Simulation summary

tetragonal Li-Ca-Ag compound Li5Ca3Ag2 in P4/mbm, tetragonal; r²SCAN; net magnetic moment μ 0.00 μB per atom
tetragonal Y-Zn compound YZn12 in I4/mmm, tetragonal; r²SCAN; net magnetic moment μ 0.00 μB per atom
Sc9Ga3O2 in P-3m1; r²SCAN; net magnetic moment μ 0.25 μB per atom
tetragonal Hg3BeTe4 (mercury beryllium telluride) in I-42m, tetragonal; r2SCAN+rVV10; net magnetic moment μ 0.00 μB per atom
monoclinic La3GaTe2 (lanthanum gallium telluride) in C2/m, monoclinic; HSE06; net magnetic moment μ 0.00 μB per atom
hexagonal Ti2InN (titanium indium nitride) in P63/mmc, hexagonal; r²SCAN; net magnetic moment μ 0.00 μB per atom
LaYTe3 in Cmcm; r²SCAN; net magnetic moment μ 0.00 μB per atom
orthorhombic Cu4O(PO4)2 in Pnma, orthorhombic; r2SCAN+U (remark: the magnetic order is undecided); net magnetic moment μ 0.07 μB per atom
tetragonal CuHg2AlS4 (copper mercury aluminum sulfide) in I-42m, tetragonal; r2SCAN+rVV10; net magnetic moment μ 0.00 μB per atom
Ag2HgGeSe3S in Cm; r2SCAN+rVV10; net magnetic moment μ 0.00 μB per atom
hexagonal Ba3(BO3)As in P63/mmc, hexagonal; r²SCAN; net magnetic moment μ 0.00 μB per atom
trigonal ZrTe2 (zirconium telluride) in P-3m1, trigonal; vdW-DF-cx; net magnetic moment μ 0.00 μB per atom